First-principles data

2H-WS$_{2}$ (space group P6$_{3}$/mmc, No. 194), chromium substitutional on tungsten, Δμ$_{i}$ = 0 for all elements, relative to the elemental phases
functional: r2SCAN+rVV10 with HSE06 band edges
remark: not checked against measurements
E$_{form}$ (E$_{F}$ at midgap): 0.90 eV
most stable charge state with the Fermi level at midgap: 0.00 e

wurtzite BeO (space group P6$_{3}$mc, No. 186), titanium substitutional on beryllium, Δμ$_{i}$ = 0 for all elements, relative to the elemental phases
functional: HSE
remark: a hybrid suits this metal reservoir poorly; not checked against measurements
E$_{form}$ (E$_{F}$ at midgap): 3.15 eV
most stable charge state with the Fermi level at midgap: 1 e
defect formation energy at the valence band maximum (q = +2): -4.91 eV
defect formation energy at the valence band maximum (q = +1): -1.63 eV
defect formation energy at the valence band maximum (q = 0): 3.77 eV
defect formation energy at the valence band maximum (q = -1): 12.02 eV

diamond-cubic Ge (space group Fd-3m), interstitial Ta, in the growth that favours it most, with chemical potentials relative to the elements of -0.67 eV for Ta
functional: r2SCAN with HSE06 band edges
remark: an unsure finite-size correction; a lower state may be missing; not checked against measurements
E$_{form}$ (E$_{F}$ at midgap): 4.89 eV

α-GeSe, tantalum substitutional on germanium, at the chemical-potential limit giving the lowest formation energy, Δμ(Ta) = -1.91 eV, Δμ(Ge) = 0 eV (elemental references)
functional: r2SCAN+rVV10 with HSE06 band edges
remark: not checked against measurements
E$_{form}$ (E$_{F}$ at midgap): 3.01 eV

Aurivillius-phase SrBi$_{2}$Ta$_{2}$O$_{9}$ (space group Cmc2$_{1}$, No. 36), niobium substitutional on bismuth, Δμ$_{i}$ = 0 for all elements, relative to the elemental phases
functional: HSE
remark: a hybrid suits this metal reservoir poorly; not checked against measurements
E$_{form}$ (E$_{F}$ at midgap): -4.97 eV
most stable charge state with the Fermi level at midgap: 2 e
defect formation energy at the valence band maximum (q = +2): -8.76 eV

ordered In$_{0.125}$Al$_{0.875}$N (space group Cm, No. 8), phosphorus substitutional on indium, ordered compound, μ$_{i}$ set to the pure elements
functional: rev-vdW-DF2 with HSE06 band edges
remark: not checked against measurements
E$_{form}$ (E$_{F}$ at midgap): -1.48 eV
most stable charge state with the Fermi level at midgap: 2 e

diamond cubic Si (space group Fd$\bar{3}$m, No. 227), substitutional platinum, Δμ$_{i}$ = 0 for all elements, relative to the elemental phases
functional: rev-vdW-DF2 with HSE06 band edges
remark: not converged with the cell's size; not checked against measurements
E$_{form}$ (E$_{F}$ at midgap): 0.43 eV
most stable charge state with the Fermi level at midgap: 0.00 e

YAl$_{3}$N$_{4}$ (space group Cm, No. 8), hydrogen substitutional on nitrogen, ordered alloy, substitution at a 2a site surrounded by 2 aluminum and 2 yttrium atoms on average 1.99 Å away, atoms exchanged with the pure elemental phases
functional: HSE
remark: not checked against measurements
E$_{form}$ (E$_{F}$ at midgap): 1.87 eV
most stable charge state with the Fermi level at midgap: 2 e
defect formation energy at the valence band maximum (q = +2): -1.87 eV
defect formation energy at the valence band maximum (q = +1): 0.12 eV
defect formation energy at the valence band maximum (q = 0): 2.54 eV